r²SCAN on r²SCAN+rVV10 geometries gives an F atom (bonded to Xe, and to Al of the surface) of intact adsorbed XeF2 on am-Al₂O₃ with a surface F concentration of 7.2 at./nm² (areal coverage of 0.90 per square nanometer) (remark: one small patch, and a learned potential made the glass; the surface is metastable, as it has a lower form; at best metastable, as a reacted form is lower) a net Bader charge of the fluorine atom in the ground state of -0.72 e.